DFT results

K2O4PtRb (I-4m2) was studied in PBEsol, where its formation energy per atom equals -1.07 eV atom⁻¹.
Within PBEsol, the (110) surface of SrLaAu3 (Cmcm) (7.9 Å film) is found to have an electronic DOS in a window of about ±0.2 eV centered on the Fermi energy of 0.660 states/eV per atom.
Within MACE-MPA-0 (machine-learned potential), GeNi2SiTi2 (Pmc21) is found to have a modulus of rigidity (Hill average) of 79.03 GPa, a Hill Young's modulus EH of 203.5 GPa, an isotropic Poisson ratio (VRH) of 0.288, a polycrystalline P-wave velocity of 6.463 km/s, a transverse elastic wave velocity in the polycrystal of 3.529 km/s and a Debye temperature from elastic wave velocities of 489.9 K.
Within HSE12, a LaPb(0 0 1) slab (I41/amd) (film thickness 11.0 Å) (remark: doubtful: it includes the strain energy of another functional's geometry) is found to have a surface energy per unit area of 0.53 J/m².
Within PBEsol, BaCeN2 (P63/mmc) is found to have a calculated minimum direct band gap of 0.763 eV.
Within rVV10, AsU (Fm-3m) is found to have a magnetic moment of 1.29 μB per atom.
Within PBEsol, RhRu4Ti5 (P4/mmm) is found to have a C33 of 413.3 GPa, a C44 of 89.05 GPa, an isotropic Poisson ratio (VRH) of 0.303, a polycrystalline P-wave velocity of 6.500 km/s, a transverse elastic wave velocity in the polycrystal of 3.455 km/s and a Debye temperature from elastic wave velocities of 475.0 K.
The (001) surface of Fe3Pt4Ni2 (C2/m) (7.6 Å film) was studied in PBEsol, where its electronic DOS in a window of about ±0.2 eV centered on the Fermi energy equals 0.938 states/eV per atom, its spin polarisation near the Fermi level equals -43.09 % and its largest single-site spin moment (m_max) equals 3.212 Bohr magnetons.
ThPt2Si2 (Fmmm) was studied in PBEsol, where its electronic DOS in a window of about ±0.4 eV centered on the Fermi energy equals 0.544 states/eV per atom, its modulus of rigidity (Hill average) equals 55.95 GPa, its Hill Young's modulus EH equals 151.8 GPa, its isotropic Poisson ratio (VRH) equals 0.357, its polycrystalline P-wave velocity equals 4.427 km/s and its transverse elastic wave velocity in the polycrystal equals 2.090 km/s.
a KRbS4Sb2(1 0 0) slab (C2) (film thickness 11.4 Å) was studied in PBEsol, where its E_vac − E_VBM equals 4.78 eV.
F4O2Rb2Te (I4/m) was studied in PBEsol, where its electron band mass equals 0.94 m0.
an AuPSr(11-20) slab (P63/mmc) (film thickness 4.3 Å) was studied in r2SCAN, where its E_vac − E_VBM equals 3.56 eV.
a CdS3Zn2(0 1 0) slab (Cc) (film thickness 5.9 Å) was studied in PBEsol, where its E_vac − E_VBM equals 5.84 eV.
TaNbW2Co8 (P3m1) was studied in r2SCAN, where its cell length a equals 4.673 angstrom and its c equals 7.634 angstrom.
Within HSE06, the neutral V_Al defect (next to 3 N and 1 P) in Al2In2N3P (Pm) (vs. pure elements, 32 atoms/cell) (remark: doubtful: it includes the strain energy of another functional's geometry) is found to have an E_form of 4.02 eV.
a CdSe(1 0 0) slab (Pmmn) (film thickness 10.8 Å) was studied in HSE06, where its calculated bandgap energy equals 2.15 eV. Experiment gives bulk CdSe (hexagonal, P63mc) a band gap of 1.75 eV.